Calculated properties

formula, space group, functional, result
AsCuHf2, "P2_1/m, no. 11", r2SCAN, atomic volume 17.4 Å³ per atom
BiLi6P, "R-3m, no. 166", HSE06, calculated smallest direct gap 1.98 eV; calculated band gap with SOC 0.44 eV; calculated minimum direct band gap with spin-orbit coupling 1.45 eV
Bi7Cs3Se12, "Cm, no. 8", r²SCAN+rVV10, elastic stiffness C11 51.9 GPa; elastic stiffness C12 15.6 GPa; elastic stiffness C13 23.7 GPa; elastic stiffness C22 65.6 GPa; elastic stiffness C23 22.1 GPa; elastic stiffness C33 47.1 GPa
Ca3GaMg, "Cmcm, no. 63", r2SCAN, product of resistivity and electron mean free path along the least favourable axis 22.7 ×10⁻¹⁶ Ω m²
Ba2HOBr, Cmme, HSE06, calculated smallest direct gap 4.83 eV; calculated band gap with SOC 4.44 eV
Co2GeV, "P6_3/mmc, no. 194", r2SCAN, product of resistivity and electron mean free path along the least favourable axis 55.7 ×10⁻¹⁶ Ω m²
Cu3ZnZr2, "P6_3/mmc, no. 194", r2SCAN, atomic volume 15.4 Å³ per atom
InSc3Zn2, "P4/mmm, no. 123", r2SCAN, net magnetic moment μ 0.00 μB/atom
MgTiPt4Zn2, P4/mmm, r2SCAN, "absorption cross section per particle volume (C_abs/V) for a small sphere immersed in water, 400 to 700 nm 13 μm²/μm³; absorption cross section per particle volume (C_abs/V) for a small sphere immersed in water, 700 to 1350 nm 5.7 μm²/μm³"
C15H19CoO, "P-1, no. 2", r²SCAN+rVV10, average partial charge on cobalt by Bader partitioning 0.68 e; average partial charge on hydrogen by Bader partitioning 0.04 e; average partial charge on carbon by Bader partitioning -0.02 e; average partial charge on oxygen by Bader partitioning -1.21 e
Cu2GaSeS2, Cc, r2SCAN, orbital-resolved DOS at E_F for Cu 3d (eV⁻¹ per Cu atom) 0.63; orbital-resolved DOS at E_F for Ga 4s (eV⁻¹ per Ga atom) 0.008; orbital-resolved DOS at E_F for Ga 4p (eV⁻¹ per Ga atom) 0.040; orbital-resolved DOS at E_F for Se 4p (eV⁻¹ per Se atom) 0.34; orbital-resolved DOS at E_F for S 3p (eV⁻¹ per S atom) 0.58
C9H9NO2S, "P-1, no. 2", r²SCAN+rVV10, G-modulus 5.5 GPa; modulus of elasticity in tension 14.6 GPa; Poisson ratio 0.32; density ρ 1.50 g cm⁻³; bulk modulus 11.4 GPa; universal anisotropy index A^U 4.0
CrMgNO, "P4/mmm, no. 123", r2SCAN, absolute value of eQV_zz/h at the chromium nucleus 52.6 MHz; highest Cr NQR frequency 26.3 MHz; principal component of the electric field gradient at the oxygen site -9.31 ×10²¹ V/m²; quadrupole asymmetry parameter for oxygen 0.00; absolute value of eQV_zz/h at the oxygen nucleus 5.76 MHz; highest O NQR frequency 1.73 MHz
Sr2LaInN, P4/mmm, r²SCAN+rVV10, absolute value of eQV_zz/h at the lanthanum nucleus 203 MHz; highest La NQR frequency 43.6 MHz; principal component of the electric field gradient at the indium site 16.3 ×10²¹ V/m²; quadrupole asymmetry parameter for indium 0.00; absolute value of eQV_zz/h at the indium nucleus 304 MHz; highest In NQR frequency 50.7 MHz
CuHf4Zn3, "P4/mmm, no. 123", r2SCAN, orbital-resolved DOS at E_F for Hf 5d (eV⁻¹ per Hf atom) 0.98; orbital-resolved DOS at E_F for Cu 3d (eV⁻¹ per Cu atom) 0.31; orbital-resolved DOS at E_F for Zn 3d (eV⁻¹ per Zn atom) 0.013
Cu3Si, "C2/m, no. 12", r2SCAN, free-carrier plasma energy without interband screening 7.49 eV; lowest of the three principal unscreened plasma energies 6.97 eV; lowest plasmon excitation energy 17.91 eV; −ε′/ε″ (633 nm) 0.48; solar absorptance of an opaque sample 29 %; daylight transmission at 10 nm thickness 23 %
NiIrBi6, C2/m, r²SCAN+rVV10, number of electrons in occupied 3d states per Ni atom 8.9; Ni 3d-band center vs. E_F (occupied states) -2.26 eV; number of electrons in occupied 5d states per Ir atom 8.2; Ir 5d-band center vs. E_F (occupied states) -2.88 eV; number of electrons in occupied 6s states per Bi atom 1.8; Bi 6s-band center vs. E_F (occupied states) -11.17 eV
KPa3Rb2S8, "R3m, no. 160", r²SCAN+rVV10, size of the spin moment per protactinium atom with spin-orbit interaction included 0.51 μ_B; total spin moment M_spin with spin–orbit coupling (SOC) 1.77 μB per formula unit
AlGe2MgY, "P3m1, no. 156", r2SCAN, atomic volume 21.8 Å³ per atom
In2O6PbZn, "R3, no. 146", r2SCAN, energy above the ground-state hull 33 meV per atom; cohesive energy E_c 4.12 eV per atom; density ρ 7.91 g cm⁻³; ΔH_f (incl. SOC) -1.484 eV per atom
Cl5Li2U, "Pmmn, no. 59", r²SCAN+U, energy above the ground-state hull 54 meV per atom; density ρ 3.66 g cm⁻³
FeCo3Al2, P4/mmm, r2SCAN, nearest-neighbour Fe–Co distance 2.43 Å; nearest-neighbour Co–Al distance 2.46 Å
Br4GaLi, "P2_1/c, no. 14", r²SCAN+rVV10, atomic volume 27.9 Å³ per atom
C11H15ClN4, "P2_1, no. 4", HSE06, calculated smallest direct gap 5.42 eV; calculated band gap with SOC 5.40 eV